r2SCAN predicts that a Ga atom (with a share of the trapped electrons; neighbours O at 1.92, 1.93, 1.95 and 2.02 Å; nearest metal Zn at 3.07 Å; 1.85 Å from the defect) at an O vacancy (charge 0; the missing O was bonded to 3 In and 1 Ga; nearest metals Ga at 1.8 Å, In at 2.0 Å, In at 2.3 Å, In at 2.6 Å and Ga at 3.6 Å) in amorphous InGaZnO4 (remark: not checked against measurements; a learned potential made the glass; it may ionize in a larger cell; with the core hole its sign may differ) has an initial-state ΔBE(Ga 1s) vs. the Ga mean in the defect-free film of 0.56 eV and a Ga 1s binding energy shift in the initial-state approximation, relative to the same atom without the defect of 0.25 eV. transition-state theory on optB88-vdW//r²SCAN+rVV10 gives the reaction [C4H7O2]* + Hf(NMe2)4 → NMe2* + [C4H7O2]Hf(NMe2)3 (Hf(NMe2)4 = tetrakis(dimethylamido)hafnium) at a full inhibitor layer of butanoic acid (bound by nPrCOOH + OH* → C4H7O2* + H2O; 3.4 per nm²), less one molecule per cell, on amorphous SiO2 with 4.1 OH/nm² (A = 1.45 nm², P = 10 Pa) (remark: not checked against measurements; a higher saddle may lie on the way; an unconfirmed saddle; one patch of a glass that a learned potential made; the by-product is still bonded; the slab has a lower form; with estimated vibrations) a log10 of net reaction events per site per second at 150 °C, disregarding competing reactions of -5.9, a log10 of net reaction events per site per second at 250 °C, disregarding competing reactions of -5.8 and a log10 of net reaction events per site per second at 350 °C, disregarding competing reactions of -5.7.